Calculated properties

amorphous 3:1:1 indium-gallium-zinc oxide, In atom (bonded to 4 O and 1 H; to 5 O without the defect; 2.02 Å from the defect) at an O vacancy holding two H (charge +2; as one H on metal and a hydroxyl; the missing O was bonded to 2 In and 1 Ga; nearest metals Ga at 1.7 Å, In at 2.3 Å, In at 2.9 Å, In at 3.3 Å and Zn at 3.4 Å) by DFT-r2SCAN (remark: not checked against measurements; a learned potential made the glass; includes a lasting rearrangement of the glass; without the cell's charged background, about 0.2 eV higher per unit of positive charge; with the core hole its sign may differ) → initial-state In 1s binding-energy shift (relative to its element's mean in the defect-free film) 0.83 eV, initial-state In 1s binding-energy shift (relative to the same atom without the defect) 0.52 eV
a-In-Ga-O (cation ratio In:Ga = 1:2), In atom (neighbours O at 2.07, 2.08, 2.09, 2.10 and 2.59 Å; nearest metal Ga at 3.14 Å; 2.73 Å from the defect) at interstitial H (charge +1; as a hydroxyl; nearest metals Ga at 2.3 Å, Ga at 2.7 Å, In at 2.7 Å, Ga at 2.8 Å and Ga at 2.9 Å) by DFT-r2SCAN (remark: not checked against measurements; a learned potential made the glass; includes a lasting rearrangement of the glass; without the cell's charged background, about 0.2 eV higher per unit of positive charge; with the core hole its sign may differ) → initial-state In 1s binding-energy shift (relative to its element's mean in the defect-free film) 0.29 eV, initial-state In 1s binding-energy shift (relative to the same atom without the defect) 0.29 eV
amorphous 5:1:6 indium-gallium-zinc oxide, In atom (bonded to 6 O; 3.19 Å from the defect) at an O vacancy holding one H (charge -1; as H on metal; the missing O was bonded to 2 In and 1 Ga; nearest metals Ga at 1.6 Å, In at 1.7 Å, In at 2.4 Å, Zn at 3.3 Å and Zn at 3.7 Å) by DFT-r2SCAN (remark: not checked against measurements; a learned potential made the glass; it may ionize in a larger cell; metals trap two of the electrons, and in HSE06 such forms are almost never as stable as charge +1; without the cell's charged background, about 0.2 eV higher per unit of positive charge; with the core hole its sign may differ) → initial-state In 1s binding-energy shift (relative to its element's mean in the defect-free film) -0.28 eV, initial-state In 1s binding-energy shift (relative to the same atom without the defect) -0.04 eV
amorphous 2:1:3 indium-gallium-zinc oxide, In atom (bonded to 5 O; to 6 O without the defect; 2.36 Å from the defect) at an O vacancy holding one H (charge -1; as H on metal; the missing O was bonded to 2 In and 2 Zn; nearest metals Zn at 1.8 Å, Zn at 1.9 Å, In at 2.4 Å, In at 3.1 Å and Zn at 3.5 Å) by DFT-r2SCAN (remark: not checked against measurements; a learned potential made the glass; the structure isn't a minimum in HSE06; it may ionize in a larger cell; metals trap two of the electrons, and in HSE06 such forms are almost never as stable as charge +1; without the cell's charged background, about 0.2 eV higher per unit of positive charge; with the core hole its sign may differ) → initial-state In 1s binding-energy shift (relative to its element's mean in the defect-free film) 0.46 eV, initial-state In 1s binding-energy shift (relative to the same atom without the defect) 0.49 eV